{"formula": "HfSiO4 (hafnium silicate)", "sg": "No. 141", "case": "Cu-for-Hf substitution", "xc": "DFT (r2SCAN)", "remark": "the spin is unsure; this charge state isn't settled", "m_loc(Cu), q = 0, PAW-sphere projection [μ_B]": 0.98}
{"formula": "HfZrO4 (HZO)", "sg": "No. 65", "case": "Cu-for-Zr substitution", "xc": "DFT (r2SCAN)", "remark": "the spin is unsure", "m_loc(Cu), q = -1, PAW-sphere projection [μ_B]": 0.97, "m_loc(Cu), q = -2, PAW-sphere projection [μ_B]": 0.71}